| formula | case | method | remark | result |
|---|---|---|---|---|
| surface-bound SiCl3I on silicon-terminated Mo5Si3(110) | - | detailed balance with unit sticking on optB88-vdW//rev-vdW-DF2 | the same calculation in rev-vdW-DF2 missed its lab check on binding energies | log10 of the desorption rate constant in s⁻¹ (200 °C) 9.8; log10 of the desorption rate constant in s⁻¹ (300 °C) 10.9; log10 of the desorption rate constant in s⁻¹ (400 °C) 11.6 |
| ZB InP | nearest-neighbor N_P–V_In pair, Q = -2, S = 1/2, point group ~Cs | r2SCAN on HSE06 geometries | - | net spin on all the In atoms 0.03 electrons; net spin on all the N atoms 0.01 electrons; net spin on all the P atoms 0.96 electrons |
| m-HfO2(001), aminated, with bridging NH2 and bridging OH densities of 3.8 and 3.8 per nm² respectively | band of the symmetric N-H stretch of weakly hydrogen-bonded NH2 bonded to two Hf (one mode per cell) at the reacting site after the step N-H* + MoO2Cl2 → N-MoO2Cl* + HCl, A_cell = 1.1 nm² | r2SCAN+rVV10 | the product may have lower forms | mean length of the stretching bonds 1.017 Å; Cartesian force constant between the bond's two atoms (along the bond) 39.7 eV/Å²; hydrogen-bond length from H to Cl 2.44 Å |
| a-InZnO (In:Zn = 1:1) | O atom (bonded to 4 In; 3.69 Å from the defect) at an O vacancy holding two H (charge +2; as one H on metal and a hydroxyl; the missing O was bonded to 2 In and 2 Zn; nearest metals Zn at 1.9 Å, In at 2.1 Å, Zn at 2.6 Å, In at 3.0 Å and In at 3.6 Å) | r²SCAN | such values missed their lab check; a learned potential made the glass | quadrupole coupling C_Q of ¹⁷O -2.50 MHz; field-gradient asymmetry η 0.82 |